Computed values

compound & symmetry & functional & bulk elastic modulus [GPa] \\
\hline
Au1 Ba2 Mg1 & Amm2 & MACE-MPA-0 (machine-learned potential) & 20 \\
O7 Sc2 Si1 Sn1 & Cm & PBEsol & 123 \\
Cu1 Ge1 P2 & I-42d & PET-OMAD-S (machine-learned potential) & 91 \\
Al2 Eu1 Ni1 Zn1 & I4mm & PET-OMat-S (machine-learned potential) & 73 \\